DFT results

[DFT-r2SCAN] rhombohedral Ti5Sn2 (space group R-3m), nonmagnetic calculation: density = 6.24 g/cm^3, cohesive energy of the solid = 4.55 eV atom⁻¹, DOS(EF) = 1.438 per eV per atom
[r2SCAN+rVV10] Ti10Sn3Sb3 (space group P-62m): density = 6.65 g/cm^3, formation energy with respect to competing phases = 16 meV/atom, cohesive energy of the solid = 4.75 eV atom⁻¹, DOS(EF) = 0.52 per eV per atom
[r2SCAN+rVV10] (10-3)-oriented monoclinic ordered SiSe0.5S0.5 surface (space group P21/m): E_surf = 0.5 J/m2
[r2SCAN+rVV10] trigonal HoAl3Cl12 (space group P3112): shear modulus = 3 GPa, elastic modulus (E) = 8 GPa
[r2SCAN+rVV10] rhombohedral SnP2S6 (space group R3): total magnetic moment per atom = 0.0 μB/atom
[r2SCAN, from the optical spectrum] hexagonal PtTi3N2 (space group P63/mmc): ωp,intra = 3.90 eV
[r2SCAN+rVV10] tetragonal CuIn2AsS2 (space group I-4m2): calculated E_gap = 0.0 eV
[Boltzmann equation in r2SCAN] orthorhombic FeAs2 (space group Pnnm), temperature: 300: r2SCAN direction-averaged lattice thermal conductivity κL at 300 K = 38.07 W m-1 K-1, lowest principal lattice thermal conductivity at 300 K from the phonon Boltzmann equation with r2SCAN force constants = 35.11 W m-1 K-1, κph anisotropy ratio (max/min, 300 K, r2SCAN-BTE) = 1.18, average phonon broadening relative to mode frequency at 300 K from the BTE with the r2SCAN functional = 0.29 %, wave-like tunneling fraction of the lattice thermal conductivity at 300 K from the Boltzmann transport equation with r2SCAN = 0.23 %
[HSE06, on the structure from r2SCAN] trigonal SrMnTeO6 (space group P312): optical permittivity ε_opt = 3.82
[r2SCAN+rVV10] triclinic InSe3 (space group P1): density = 5.05 g/cm^3, formation energy with respect to competing phases = 63 meV/atom, cohesive energy of the solid = 3.05 eV atom⁻¹
[DFT-r2SCAN] cubic La3CdO (space group Pm-3m): shear modulus = 36 GPa, elastic modulus (E) = 91 GPa
[DFT-r2SCAN] (10-12)-oriented trigonal La3As2Te surface (space group P-3m1): work function φ = 2.8 eV
[DFT-r2SCAN] orthorhombic YVFe11 (space group Imm2): max. atomic moment = 2.91 μB, saturation magnetic polarisation Js = 1.68 T, magnitude of the spin polarization at the Fermi level = 29 %
[r2SCAN+rVV10] orthorhombic Dy2ZrS5 (space group Pnma) (remark: 4f levels left out): calculated E_gap = 1.5 eV
[DFT-PBEsol] tetragonal CaRhBi2 (space group P4/nmm): volume per atom = 25 Å³ per atom
[r2SCAN+U] (10-10)-oriented hexagonal Zn2Ti3O8 surface (space group P63mc): E_surf = 1.2 J/m2